We ran r2SCAN on HSE06 geometries on Fe on Sn's site in rutile SnO2 (P42/mnm) (charge 0, spin 2, about D2h symmetry) and found that its summed spin population Σρ(Fe) is 3.54 electrons, its summed spin population Σρ(O) is 0.42 electrons and its summed spin population Σρ(Sn) is 0.04 electrons.
When the point defect Fe_i in beta-silicon nitride (charge +1, spin 3/2, about S6 symmetry) is calculated with r2SCAN on HSE06 geometries, the summed spin population Σρ(Fe) is 2.91 electrons, the summed spin population Σρ(N) is 0.12 electrons and the summed spin population Σρ(Si) is -0.04 electrons.
We ran DD-PBE0 on HSE06 geometries on the point defect Fe_i in monoclinic hafnium oxide (No. 14) (charge +1, spin 3/2, about Ci symmetry) and found that its summed spin population Σρ(Fe) is 2.92 electrons, its summed spin population Σρ(Hf) is -0.11 electrons and its summed spin population Σρ(O) is 0.19 electrons.
We ran PBEsol on HSE06 geometries on the point defect Fe_Si in alpha-quartz silica (charge 0, spin 2, about C2 symmetry) and found that its summed spin population Σρ(Fe) is 3.12 electrons, its summed spin population Σρ(O) is 0.81 electrons and its summed spin population Σρ(Si) is 0.07 electrons.
We ran DD-PBE0 on HSE06 geometries on the point defect Fe_Ga in beta-gallium oxide (No. 12) (charge +1, spin 2, on the Ga site with 6 O at a mean 2.00 Å, about C1 symmetry) (remark: the ground state is unsure) and found that its summed spin population Σρ(Fe) is 3.66 electrons, its summed spin population Σρ(Ga) is 0.04 electrons and its summed spin population Σρ(O) is 0.30 electrons.
We ran PBEsol on HSE06 geometries on Fe on In's site in bixbyite In2O3 (Ia-3) (charge +2, spin 3/2, on the In site with 6 O at a mean 2.18 Å, about S6 symmetry) and found that its summed spin population Σρ(Fe) is 2.42 electrons, its summed spin population Σρ(In) is 0.05 electrons and its summed spin population Σρ(O) is 0.53 electrons.
We ran r2SCAN on HSE06 geometries on Fe on Si's site in Si2N2O (Cmc21) (charge -1, spin 5/2, about C1 symmetry) and found that its summed spin population Σρ(Fe) is 4.03 electrons, its summed spin population Σρ(N) is 0.63 electrons, its summed spin population Σρ(O) is 0.22 electrons and its summed spin population Σρ(Si) is 0.12 electrons.